Within CCSD(T)//ωB97X-D3(BJ), the gas-phase protolysis ScBr3 + HN(CH3)2 → Sc(N(CH3)2)Br2 + HBr (remark: the same calculation in ωB97M-V missed its lab check on transition metals' reaction enthalpies) is found to have a H(products) − H(reactants) at 298 K of 76.3 kJ/mol. A Mg atom (bonded to 4 N, and to O of the surface) of intact adsorbed bis(N,N'-diisopropylacetamidinato)magnesium on hydroxylated α-cristobalite SiO2(101) (single silanols, 4.9 OH/nm²) (surface coverage 0.61 nm⁻²) was studied in PBEsol ΔSCF on r2SCAN+rVV10 geometries (remark: its lab check passed, but had no case like this; its calibration, in a metal, may not carry over; at best metastable, as a reacted form is lower), where its Mg 2p3/2 BE (vs. E_vac of the adsorbate-free surface, one-point calibration to experiment) equals 55.51 eV. Within r2SCAN, the point defect Ir_N in Ti2N (No. 136) is found to have an Ir site moment, m(Ir) of 0 μB, a V_rel of 21.6 Å^3 and a shortest Ir-Ti interatomic distance of 2.29 Å. Within B3LYP-D4/C-PCM, the fourth intermediate in the aqueous cleavage of the Si-Si bond of SiF3-Si(OH)3 (a cluster model of silicon) by F⁻ (3 further explicit waters, etchant at 1 mol/L, associative path; at this point: with the bond broken and a new group on the center) is found to have a r(Si–Si_leaving) of 4.780 Å. gaseous PH2(OtBu) (name: (tert-butoxy)phosphine) was studied in G0W0@ωB97X-D3(BJ)//ωB97X-D3(BJ), where its electron binding energy of occupied level 7, numbered downward from the highest with degenerate levels taken together equals 13.6 eV, its electron binding energy of occupied level 8, numbered downward from the highest with degenerate levels taken together equals 13.9 eV, its electron binding energy of occupied level 9, numbered downward from the highest with degenerate levels taken together equals 14.4 eV, its electron binding energy of occupied level 10, numbered downward from the highest with degenerate levels taken together equals 14.8 eV, its electron binding energy of occupied level 11, numbered downward from the highest with degenerate levels taken together equals 15.8 eV and its electron binding energy of occupied level 12, numbered downward from the highest with degenerate levels taken together equals 16.6 eV. the reaction Al(N(CH3)2)2* → Al(N(CH3)2)* + N(CH3)2* on Al/Cu-terminated θ-CuAl2(101) was studied in harmonic transition-state theory on RPBE//rev-vdW-DF2 (remark: the surface itself rearranges), where its log₁₀ of the forward rate constant k_f (s⁻¹) at 200 °C equals 11.3, its log₁₀ of the forward rate constant k_f (s⁻¹) at 300 °C equals 11.6, its log₁₀ of the forward rate constant k_f (s⁻¹) at 400 °C equals 11.9 and its log10 of the reverse rate constant in s⁻¹ at 300 °C, per site at unit coverages equals 9.7. Within RPBE on rescaled rev-vdW-DF2 geometries, Si-terminated PtSi(011) with subsurface interstitial F (axes b < a < c, weakest-bound atom of a 10.1 F atoms/nm² adlayer (8 per cell), rest left on the surface, most stable site within 2.37 Å below the surface) (remark: the same calculation in rev-vdW-DF2 missed its lab check on pure metals; the layer reconstructs the surface, and other reconstructions may be lower; metastable, as a structure with a displaced host atom lies lower; reference state: metastable, as a structure with a displaced host atom lies lower) is found to have an energy with respect to surface-adsorbed F of 3.27 eV. Within r2SCAN with semicore states, an In atom (bonded to 5 O at 2.06 to 2.52 Å) in amorphous In-Ga-Zn-O (In:Ga:Zn = 4:1:1) (non-defective cell, melt-quench realization 6) (remark: such values missed their lab check, which had only other elements; a learned potential made the glass) is found to have a quadrupole coupling constant C_Q of ¹¹⁵In of -225 MHz. Within LC-ωPBE-D3(BJ)/SMD//B3LYP-D4, the wet-chemical oxidation of the Ge-Ge bond in a GeH2(GeH3)-GeH3 cluster representing germanium by aqueous HO2⁻ (1 extra explicit H2O, 1 M etchant, one-step oxidation) (remark: this method missed its lab check; the change with temperature is unreliable; with so few waters the barrier may be far off; ωB97M-V's barriers for Ge and SiGe are far above those from measured etch rates) is found to have a per-bond log10 TST rate (rate in s⁻¹) for 1 M etchant at T = 80 °C of -9.2. Cu on Hf's site in 1T-HfS2 (P-3m1) was studied in DD-RSH-CAM (remark: this method missed its lab check), where its highest thermodynamically stable charge state equals 0.00 e. A surface Ga atom (bonded to 3 O, and to O of the adsorbate; level with the adsorbate-free surface's top heavy atom) beside reacted AlMe2(OiPr) (split into C4H10AlO (on Ga and O) and CH3 (on Ga)) on pristine β-Ga2O3(010) (surface coverage 0.73 nm⁻²) was studied in PBEsol ΔSCF on r2SCAN+rVV10 geometries (remark: its lab check passed, but had no case like this; the surface is metastable, as it has a lower form; its calibration, in a metal, may not carry over; other products may be lower), where its Ga 2p3/2 BE (vs. E_vac of the adsorbate-free surface, one-point calibration to experiment) equals 1123.29 eV. Within DD-r2SCAN, Al_Hf–Al_Hf in monoclinic HfO2 (M_tot = 0 μ_B at q = 0, M_tot = 1 μ_B at q = -1, metastable state at q = -1) (remark: a lower electronic state was found; one charge is never the lowest (negative U); the host also self-traps holes; from an extrapolated curve; such barriers missed their lab check, and real ones can be far lower) is found to have a Marcus barrier for hole capture in charge state -1 of 0.09 eV.